* clean TiN(100), surface Ti atom (bonded to 5 N, and to F of the adsorbate; 0.1 Å below the adsorbate-free surface's top heavy atom; one of 4 alike) beside the adsorbed product of the step WF5* → WF4* + F* (earlier: WF6 dissociates at its bond to F), adsorbate coverage of 0.86 per nm²: PBEsol ΔSCF on r²SCAN+rVV10 geometries (remark: its lab check passed, but had no case like this; its calibration, in a metal, may not carry over; the product may have lower forms) core-level Ti 2p3/2 binding energy (from the Fermi level, calibrated to one measured line) 454.91 eV